Calculated properties

With r²SCAN, we obtain for Be3MgSeTe3 (R3m) (under uniaxial strain of -2.4% in the [0001] direction) a computed direct gap E_g,dir of 2.213 eV.
With DD-RSH-CAM, we obtain for Au2AsPO8 (C2) (under uniaxial strain of +1.2% in the [010] direction) a computed direct gap E_g,dir of 5.411 eV.
With HISS, we obtain for CsGaH4 (F-43m) a computed direct gap E_g,dir of 6.328 eV.
With DD-r²SCANH, we obtain for TaPtIn (F-43m) a computed direct gap E_g,dir of 1.431 eV.